Calculations on an O vacancy near the interface of amorphous Al2O3 on amorphous InGa3Zn2O8 (0.7 Å into the amorphous Al2O3 from interface 1, at a site bonded to 3 Al) with r²SCAN (remark: one site in one model; shallow levels aren't counted; a lower structure may be missing) yield a stable charge across the gap of amorphous InGa3Zn2O8 of 2 e.